First-principles data

| Formula | System | Functional | Remark | Infrared band strength per cell, summed over the two in-plane axes [km/mol] |
|---|---|---|---|---|
| OH-terminated α-cristobalite SiO₂(101) with 4.9 single Si-OH groups per nm² | band of the symmetric Ge-O stretch of OH bonded to Ge (one mode per cell) at the reacting site before the step Ge-O-H* + Hf(NMe2)4 → Ge-O-Hf(NMe2)3* + HNMe2 (earlier: GeCl4 binds at O-H and loses Cl as HCl, then H2O replaces the grafted group's Cl with OH, releasing HCl (three times)), A_cell = 1.6 nm² | DFT (PBEsol) | not checked against measurements; less sure, as it couples to atoms that were held; rough, from few k-points | 3.4 |